Calculated properties

Crystal, Space group, Method, Result
Zn4NiAuGa2, P4/mmm, DFT-HSE06, theoretical energy band gap 0.0 eV
PtCuZn4, C2/m, DFT (LDA), electronic density of states near the Fermi level (within about 0.2 eV) 0.299 states/eV per atom
CdPb4Se5, I4/mmm, DFT (LDA), E_f -0.5 eV/atom
In2B4PSb5, P3m1, DFT-r2SCAN, electronic density of states near the Fermi level (within about 0.4 eV) 0.310 states/eV per atom